Simulation summary

* CsCl-type CoTi: PBE (remark: doubtful) density of states within about 0.4 eV of the Fermi level 1.308 states/eV per atom, Drude plasma energy (mean over directions) 5.817 eV, resistivity times mean free path, ρλ (mean over directions) 5.241 10⁻¹⁶ Ω m²
* Bi2Pd2Rb3CsAs2 [Amm2]: PBE volume 36.6 Å³/atom